Formula & Space group & Functional & Remark & Formation energy [eV per atom] \\
\hline
CuNi2Si & Fm-3m, cubic & DFT (PBEsol) & - & -0.4 \\
Ti2In & I4/mmm & DFT (PBEsol) & - & -0.2 \\
Y4BiAs3 & Pm-3m & LAK & doubtful: it includes the strain energy of another functional's geometry & -1.4 \\
ordered Sn0.375Si0.625 & P-43m, cubic & DFT (PBEsol) & - & 0.1 \\